HCOOH adsorbate on the (0001) surface of α-quartz SiO2 with a geminal silanol coverage of 9.7 per nm², coverage 0.70 per nm², intact by HSE06-D3//r²SCAN+rVV10 (remark: the same calculation in r2SCAN+rVV10 missed its lab check) -> binding energy to the surface (negative if bound) -0.62 eV